DFT results

Formula & Space group & Case & Theory & Remark & Result & observed \\
\hline
CsKBa4As2Br4 & Imm2 & - & RPBE+D3 & doubtful & hole effective mass m_h* harmonically averaged over directions 2.283 mₑ & - \\
NaCl-type AgI & - & - & WC & - & calculated widest band gap in the vicinity of the Fermi level 0.384 eV; calculated energy gap between occupied and unoccupied states 0.384 eV & AgI (cubic): band gap 2.8 eV \\
HgZnSeSO8 & No. 6 & - & PBEsol & - & mean Se–neighbor distance (4 nearest neighbors) 1.667 angstrom; mean S–neighbor distance (4 nearest neighbors) 1.492 angstrom & - \\
ordered Al0.5In0.5P3O9 & No. 1 & - & PBE & - & enthalpy of mixing ΔH_mix from the Cc end members InP3O9 and AlP3O9 0.934 meV per atom & - \\
Sb2Se3 & No. 62 & 2D sheet, 1-layer-thick film & HSEsol & - & calculated electronic band gap 1.3 eV & bulk Sb2Se3 (Pnma): band gap 1.15 eV \\
Cd2In2O5 & No. 164 & 2D sheet, N = 2 layers & HSE06@PBE & - & ionization energy 8.9 eV & - \\
ordered CdS0.4Se0.4Te0.2(1 0 0) surface & No. 119 & film 6.5 angstroms in thickness & PBE & - & electron affinity (EA) 3.9 eV & - \\
hexagonal InGaO3 & P63/mmc & (10-10) surface, 11.5 Å film & PBEsol & - & electron affinity (EA) 5.0 eV & - \\
RuO2(1 1 0) surface & No. 141 & film 5.4 angstroms in thickness & PBEsol & - & surface energy γ 1.6 J/m^2 & - \\
tetragonal SiS2 & - & sulfur-site arsenic (As_S), 25% As doping & LDA & - & net μ_spin per cell 0.947 Bohr magnetons; largest local spin magnetic moment μ_spin 0.375 Bohr magnetons & - \\
TiFe & - & (110) film, about 12 Å thick, with Zn for the outermost Fe & AM05 & - & work function 4.3 eV & - \\
CaZnO2 & R-3m & (11-20) surface, 6.4 Å film & r²SCAN & - & electron affinity (EA) 2.3 eV & - \\